Task: estimate the PBE0 result for a neutral missing zinc atom in wurtzite ZnS (supercell size: 36 atoms).
Answer: net spin magnetic moment per cell 2 μ_B and largest atomic spin magnetic moment 0.249 μ_B

Q: What does DFT (LDA) give for a sheet of orthorhombic ordered Sn0.5Ge0.5S0.5Se0.5 (Pmc21, orthorhombic) (layer number N = 1) (remark: doubtful)?
A: The cleavage energy Ecl is 0.54 J/m^2.

Task: estimate the DFT (PBEsol) result for the (11-20) surface of CdHgSSe (R3m) (8.5 Å film).
Answer: E_vac − E_VBM 5.61 eV

Task: estimate the DFT (PBE) result for rock-salt PbTe(110) (4.6 Å slab).
Answer: calculated band-gap energy 1.16 eV
When bulk PbTe (rock salt, Fm-3m) is measured, the band gap is 0.31 eV (300 K).

Q: What does PET-OMAD-S (machine-learned potential) give for tetragonal ordered Hf1.5Ti0.5CN(110) (P4mm, tetragonal) (11.4 Å slab)?
A: The γ_surf is 1.54 J/m^2.

Task: estimate the DFT (PBEsol) result for an aluminum dopant on a silicon site in MnP-type NiSi (on 1 of 16 sublattice sites).
Answer: mean density of states in a window of roughly ±0.4 eV centred on EF 0.257 states/eV per atom

Q: What does PBE+D3(BJ) give for a sheet of monoclinic TiSnS2Se2 (P2/m, monoclinic) (layer number N = 1)?
A: The work function is 5.83 eV.

Q: What does DFT (PBEsol) give for an indium dopant on a germanium site (site 2 of 2) in triclinic Ge2BiSb3Te8 (P1, triclinic) (on 1 of 4 sublattice sites)?
A: The lattice parameter along the a axis is 4.315 Å, the lattice parameter b is 7.349 Å, the c-axis lattice parameter is 13.28 Å, the average distance from the impurity site to the 6 nearest atoms is 3.007 Å and the per-atom volume change ΔV/V0 is 0.893 %.